According to LAK, thallium replacing cesium (Tl_Cs) in Cs1 Ta1 Te3 (P63/mmc, hexagonal) (on 1 of 6 sublattice sites) (remark: doubtful: the cells may differ in a second way, such as a distortion that only some of them made, so their differences needn't come from the stated change) has a near-Fermi-level density of states (DOS, window half-width ≈ 0.4 eV) of 0.309 states/eV per atom.

According to GGA-PBE, rhombohedral MoNb<sub>3</sub>O<sub>6</sub> (R3, no. 146) has a near-Fermi-level density of states (DOS, window half-width ≈ 0.4 eV) of 0.586 states/eV per atom.

According to SCAN, trigonal SnGeSi (P-3m1, no. 164) (remark: doubtful) has a near-Fermi-level density of states (DOS, window half-width ≈ 0.4 eV) of 0.059 states/eV per atom.

At the PBE+D3(BJ) level, an Al atom occupying a Ta lattice site in 1T-TaSe<sub>2</sub> (11.1% Al doping, -3% biaxial strain in the (0001) plane) shows a near-Fermi-level density of states (DOS, window half-width ≈ 0.4 eV) of 0.476 states/eV per atom.

According to r²SCAN, CsEuSi4 (Pmmm) has a near-Fermi-level density of states (DOS, window half-width ≈ 0.4 eV) of 1.023 states/eV per atom, a degree of spin polarisation around E<sub>F</sub> of 67.85 % and a largest atomic spin magnetic moment of 6.693 Bohr magnetons.

According to GGA-PBEsol, a neutral H vacancy in fluorite-type NbH2 (Fm-3m) (24-atom cell) has a near-Fermi-level density of states (DOS, window half-width ≈ 0.4 eV) of 0.355 states/eV per atom.

According to GGA-PBE, a nanosheet of TaS<sub>2</sub> (biaxial strain ε<sub>∥</sub> = +1%) (remark: doubtful) has a near-Fermi-level density of states (DOS, window half-width ≈ 0.4 eV) of 0.622 states/eV per atom.

According to GGA-PBE, a Pb atom occupying a Bi lattice site (site 1 of 3) in trigonal Bi<sub>2</sub>Pt (P31m, no. 157) (Pb doping level: 16.7%) has a near-Fermi-level density of states (DOS, window half-width ≈ 0.4 eV) of 0.431 states/eV per atom.

At the GGA-PBE level, TaNb3As2P2 (Cm) shows a near-Fermi-level density of states (DOS, window half-width ≈ 0.4 eV) of 0.254 states/eV per atom.

According to GGA-PBE, neutral N in an interstitial position in InZr<sub>2</sub>C MAX phase (supercell size: 32 atoms) has a near-Fermi-level density of states (DOS, window half-width ≈ 0.4 eV) of 0.357 states/eV per atom.

At the GGA-PBEsol level, a C atom occupying a B lattice site in CrB-type NbB (substitution level 1/14) shows a near-Fermi-level density of states (DOS, window half-width ≈ 0.4 eV) of 0.259 states/eV per atom.

At the r²SCAN level, monoclinic Al<sub>3</sub>Cu<sub>2</sub>Ni (P2/m, no. 10) shows a near-Fermi-level density of states (DOS, window half-width ≈ 0.4 eV) of 0.201 states/eV per atom.